{"compound": "H at the (21-31) twin boundary in hcp Ru", "system": "solute in its most stable interstitial site, area per solute 0.93 nm²", "method": "r2SCAN", "remark": "this method missed its lab check", "ΔE_seg from a bulk Ru interstitial site (negative = attractive) [eV]": -0.42}
{"compound": "C at the coincidence interface of Ru(0001) with β-Si3N4(0001)", "system": "lowest-energy interstitial site, 1 solute per 1.58 nm², 25:3 surface-cell coincidence, twist 30°, Si3N4 strain 2.6% and 2.6%", "method": "r2SCAN", "remark": "not checked against measurements; an idealized interface, with no sites tried inside the Si3N4", "ΔE_seg from a bulk Ru interstitial site (negative = attractive) [eV]": -1.25}
{"compound": "C at the coincidence interface of Ru(0001) with N-terminated WC-type TaN(0001)", "system": "one solute atom per 1.01 nm², matched at 16:13 surface cells, rotated by 13.9°, TaN strained by 2.2% and 2.2%", "method": "RPBE", "remark": "not checked against measurements; an idealized interface, with no sites tried inside the TaN", "segregation energy from interstitial solution in bulk ruthenium to the energetically most favourable site (negative if bound) [eV]": -0.53}
{"compound": "O at the Ru(0001)/TiN(001) coincidence interface", "system": "lowest-energy interstitial site, 1 solute per 1.01 nm², 16:11 surface-cell coincidence, twist 4.3°, TiN strain 3.1% and -0.2%", "method": "r2SCAN", "remark": "not checked against measurements; an idealized interface, with no sites tried inside the TiN", "ΔE_seg from a bulk Ru interstitial site (negative = attractive) [eV]": -2.09}
{"compound": "C at the coincidence interface of Ru(0001) with bcc Ta(110)", "system": "most stable interstitial site, one solute atom per 0.76 nm², matched at 6:5 surface cells, rotated by 19.5°, Ta strained by 0.2% and -1.8%", "method": "r2SCAN", "remark": "not checked against measurements; an idealized interface, with no sites tried inside the Ta", "ΔE_seg from a bulk Ru interstitial site (negative = attractive) [eV]": -1.82}
{"compound": "C dopant at the coincidence-site-lattice interface between Ru(0001) and two stacked graphene sheets", "system": "one solute atom in 0.82 nm², cells matched 13:16 at the surfaces, in-plane twist 13.9°, graphene strains -1% and -1%", "method": "RPBE+D4", "remark": "not checked against measurements; an idealized interface, with no sites tried inside the graphene", "segregation energy from interstitial solution in bulk ruthenium to the energetically most favourable site (negative if bound) [eV]": -0.47}
{"compound": "B at the coincidence interface of Ru(0001) with O-terminated α-quartz SiO2(0001)", "system": "one solute atom per 0.82 nm², matched at 13:4 surface cells, rotated by 13.9°, SiO2 strained by -0.9% and -0.9%", "method": "PBEsol", "remark": "not checked against measurements; an idealized interface, with no sites tried inside the SiO2", "segregation energy from interstitial solution in bulk ruthenium to the energetically most favourable site (negative if bound) [eV]": -2.77}